Computed values

compound & case & method & ⁴³Ca nuclear quadrupole coupling constant [MHz] & net unpaired spin inside the atomic Voronoi polyhedron [electrons] \\
\hline
gallium mononitride & (Ca_{Ga} + In_{Ga}) complex, charge 0, spin 1/2, about C1 symmetry, nucleus: Ca with 4 N at 2.20 to 2.26 Å, part of the defect, 2.26 Å from the atom with the most spin & r2SCAN on HSE06 geometries & -2.89 & 0.037 \\